Computed values

crystal  method  valence band lineup (CdSe measured from Ag3PO4) [eV]  conduction band lineup (CdSe measured from Ag3PO4) [eV]
cubic CdSe(110) on an Ag3PO4(110) substrate  r²SCAN+rVV10 with HSE06 band edges  0.521  0.142